Simulation summary

1. OH-covered amorphous SiO2 (4.1 nm⁻²), etch step (*O)3Si(OH) + HF(g) + H2O(g) → (*O)3SiF + H2O(g) + H2O(g) (HF replacing OH, with H2O as the proton's relay), at one SiO₄ unit with initial-state Si–O distances of 1.60, 1.63, 1.64 and 1.64 Å, lateral cell area 1.45 nm²: ωB97M-V//r2SCAN+rVV10 (remark: not checked against measurements; one patch of a glass that a learned potential made; one site of one small amorphous model; the surface is metastable, as it has a lower form) ΔE_co-ads of the two molecules prior to reaction (negative means binding) -1.22 eV, net reaction energy including product desorption, relative to the separated reactants -0.32 eV, energy of reaction from the isolated reactants to the adsorbed products, without desorption -1.21 eV, energy required to desorb both product molecules into the gas phase 0.89 eV